formula, space group, case, functional, remark, result
vanadium pentoxide, P-1, "uniaxial ε_[100] = +2%, ε_⊥ = 0", rVV10, -, mean NN distance 1.686 Å; first-shell O bond distance (max.) 2.025 Å
Co3PtGeSi3, R3, keeping the Co3NiGeSi3 lattice, r2SCAN, -, mean NN distance 2.313 Å; average of the 13 shortest interatomic distances from the Pt site 2.573 Å
TiIrCoGe, I-4m2, "uniaxial ε_[001] = +2%, ε_⊥ = 0", r2SCAN, -, mean NN distance 2.649 Å; shortest bond length from Ti to its first coordination sphere 2.649 Å; first-shell Ti bond distance (max.) 2.739 Å
NaInSTe, Cc, keeping the NaGaSTe lattice, r2SCAN, -, mean NN distance 2.555 Å; average of the 2 shortest interatomic distances from the In site 2.436 Å
BaZnGa, Imm2, keeping the SrZnGa lattice, r2SCAN, -, mean NN distance 2.850 Å; average first-shell bond length around the Ba site 3.427 Å
L12 ZrIr3, Pm-3m, on the lattice of ZrPt3, PBEsol, -, mean NN distance 2.823 Å; average of the 12 shortest interatomic distances from the Ir site 2.823 Å
Ta2Cu3IrAl2, P4mm, on the lattice of Ta2Ru3IrAl2, r2SCAN, -, mean NN distance 2.615 Å; average of the 14 shortest interatomic distances from the Cu site 2.835 Å
1T-tantalum disulfide, P-3m1, "uniaxial ε_[11-20] = +3.6%, ε_⊥ = 0", r²SCAN+D3(BJ), -, mean NN distance 2.466 Å; shortest bond length from S to its first coordination sphere 2.466 Å; first-shell S bond distance (max.) 2.482 Å
InTaO4, I41/a, on the lattice of BiTaO4, r2SCAN, -, mean NN distance 1.978 Å; average of the 8 shortest interatomic distances from the In site 2.423 Å
Pb3ZnTe4, C2/m, keeping the Pb3CdTe4 lattice, r2SCAN, -, mean NN distance 3.078 Å; average of the 6 shortest interatomic distances from the Zn site 3.006 Å
Ag4CaAs2, R-3m, keeping the Ag4CaSb2 lattice, r2SCAN, -, mean NN distance 2.804 Å; average of the 10 shortest interatomic distances from the As site 3.056 Å
Y4TeSe3At4, Cm, -, r²SCAN+D3(BJ), doubtful: two programs disagree under rVV10, mean NN distance 2.989 Å; a 23.09 Å; lattice constant b 4.630 Å; unit-cell parameter c 8.117 Å; average nearest-neighbor distance around Y (CN = 4) 2.899 Å
Be3Zn2Se5, R3m, on the lattice of Be3Zn2S5, r2SCAN, -, mean NN distance 2.171 Å; average of the 4 shortest interatomic distances from the Se site 2.208 Å
InGa6As7, R3m, keeping the InGa6P7 lattice, r2SCAN, -, mean NN distance 2.372 Å; average of the 4 shortest interatomic distances from the As site 2.391 Å
In2S3, R-3c, "+1% biaxial strain in the (10-10) plane, other dimensions held", HSE06, -, mean NN distance 2.574 Å; shortest bond length from In to its first coordination sphere 2.572 Å; first-shell In bond distance (max.) 2.731 Å
dicobalt nitride, Pnnm, shear strain of +3.6% between the [010] and [100] directions, r2SCAN, -, mean NN distance 1.857 Å; shortest bond length from N to its first coordination sphere 1.833 Å; first-shell N bond distance (max.) 1.898 Å